Calculated properties

formula	system	theory	remark	result
AlCl2I adsorbed on Al-terminated D023-ZrAl3(110)	-	RPBE//rev-vdW-DF2	the same calculation in rev-vdW-DF2 missed its lab check	adsorption energy E<sub>ads</sub> (negative = bound) -1.43 eV; reaction energy to form it from solid aluminum and gaseous HCl, HI and H<sub>2</sub> -4.25 eV
amorphous Ga<sub>2</sub>O<sub>3</sub>	Ga atom (bonded to 5 O at 1.88 to 2.01 Å), quenched structure 6, no defects	r²SCAN with semicore states	such values missed their lab check; a learned potential made the glass	nuclear quadrupole coupling constant C_Q of ⁷¹Ga 4.6 MHz